Calculated properties

[r²SCAN+rVV10] CrNb2S4 [#9]: mass per unit volume = 5.03 g/cc, decomposition energy (negative if stable) = 47 meV per atom, cohesive energy = 5.46 eV atom⁻¹, density of states at the Fermi level = 0.20 per eV per atom
[r²SCAN] Rb3CrO4F [#140]: mass per unit volume = 3.84 g/cc, decomposition energy (negative if stable) = -5 meV per atom, cohesive energy = 4.31 eV atom⁻¹
[r²SCAN] Cu6TaNbSe8 [#216]: mass per unit volume = 5.88 g/cc, decomposition energy (negative if stable) = 0 meV per atom, cohesive energy = 4.23 eV atom⁻¹
[r²SCAN] tin [#10]: mass per unit volume = 5.34 g/cc, decomposition energy (negative if stable) = 72 meV per atom, cohesive energy = 3.19 eV atom⁻¹, density of states at the Fermi level = 0.01 per eV per atom; vs experiment: Sn (phase not stated): cohesive energy 302 kJ/mol (heat of sublimation at 0 K, vapor pressure); Sn (white tin, I41/amd): density 7.3 g/cm³ (293 K)
[r²SCAN] Be2PH [R-3m]: mass per unit volume = 1.72 g/cc, decomposition energy (negative if stable) = 112 meV per atom, cohesive energy = 3.46 eV atom⁻¹
[GGA-PBE] La2OsI2 [#164]: mass per unit volume = 6.26 g/cc, decomposition energy (negative if stable) = 217 meV per atom, cohesive energy = 4.69 eV atom⁻¹
[r²SCAN] Tl8Bi2O7 [#3]: mass per unit volume = 9.15 g/cc, decomposition energy (negative if stable) = 49 meV per atom, cohesive energy = 3.22 eV atom⁻¹
[r²SCAN] TiW2O6 [#136]: mass per unit volume = 8.69 g/cc, cohesive energy = 6.63 eV atom⁻¹, density of states at the Fermi level = 0.323 per eV per atom
[r²SCAN+D4] (HCl)(C6HO2Cl3) [P1]: mass per unit volume = 1.85 g/cc, decomposition energy (negative if stable) = 248 meV per atom
[r²SCAN] LuCoB4 [#65]: mass per unit volume = 8.52 g/cc, cohesive energy = 6.27 eV atom⁻¹, density of states at the Fermi level = 0.26 per eV per atom
[GGA-PBE] HfZrPd [Fmmm]: mass per unit volume = 10.33 g/cc, decomposition energy (negative if stable) = 36 meV per atom, cohesive energy = 5.90 eV atom⁻¹, density of states at the Fermi level = 1.24 per eV per atom
[r²SCAN] GeSi2O6 [#5]: mass per unit volume = 3.21 g/cc, decomposition energy (negative if stable) = 29 meV per atom, cohesive energy = 5.95 eV atom⁻¹